Calculated properties

[vdW-DF-cx] BrCl₅Cs₂Ge (I4mm), +0.8% strain applied along the [110] axis: calculated Eg (direct) = 1.956 eV
[hybrid DFT (HSE06)] AlBN₂ (Pm), under biaxial strain of +0.75% in the (100) plane: calculated Eg (direct) = 4.504 eV
[vdW-DF-cx] SeTeZr (C2/m), +0.8% strain applied along the [100] axis: mean density of states in a window of roughly ±0.2 eV centred on EF = 0.143 states/eV per atom
[DFT (r2SCAN)] AlLi₈ (I4/mmm), lattice fixed to that of Ag₈Al: avg. NN distance rNN = 2.815 angstrom, mean bond length between the Li site and its 12 nearest neighbours = 2.893 angstrom
[hybrid DFT (HSE06)] Sc2FeRu (P4/mmm): mean density of states in a window of roughly ±0.4 eV centred on EF = 0.379 states/eV per atom, spin polarization near EF = 14.56 %, maximum atom-resolved spin moment = 3.101 μ_B
[r²SCAN+D3(BJ)] CdHfMg₅O₈ (Immm): average high-frequency dielectric constant = 3.381, static refractive index n(0) averaged over directions = 1.839
[SevenNet-0 (machine-learned potential)] RhTeY (F4̄3m): heat of formation = -1.08 eV atom⁻¹
[hybrid DFT (HSE06)] MgSnP2 (I-42d), +1.2% uniaxial strain along [110]: calculated Eg (direct) = 2.054 eV
[DFT (PBEsol)] Bi₂CuLa (P4/nmm): single-crystal elastic constant C44 = 29.70 GPa, Poisson's ratio from the Hill-averaged bulk and shear moduli = 0.294, longitudinal wave speed cL in a polycrystal = 3.266 km/s, transverse elastic wave velocity in the polycrystal = 1.763 km/s, ΘD (elastic) = 198.6 K
[PET-MAD-S 1.6 (machine-learned potential)] chalcopyrite CuTe₂Tl, ε_biax = -1.5% in the (001) plane, all other strains zero (remark: without LO-TO splitting): top zone-centre optical mode = 192 cm-1
[OFR2] As₂B₃Sb (I4̄m2), under biaxial strain of -2% in the (001) plane: calculated bandgap energy = 0.69 eV
[DFT (r2SCAN)] CaO₆PbSrZr (R3), -0.8% strain applied along the [11̄00] axis: elastic strain energy = 0.512 meV atom⁻¹, σ_uniaxial (tensile > 0) = -1.463 GPa